[HSE06 hybrid DFT] SiO2/4H-SiC structure with polar interfaces, added N atom (bonded to 1 C at 1.62 Å and 3 Si at 1.90 to 1.96 Å; 0.1 Å into the 4H-SiC from the interface at the Si face (0001) of 4H-SiC) at a C dangling bond (backed by three Si, a C adatom over a second-layer C) with N in place of the C (charge +2; 0.1 Å into the 4H-SiC from the interface at the Si face (0001) of 4H-SiC) in a stack (remark: one small model of the interface): ground-state IAO charge of N = -0.62 e
[ωB97X-D3(BJ)] gaseous SiH(N(CH3)2)(OH)2: permanent dipole moment = 1.52 D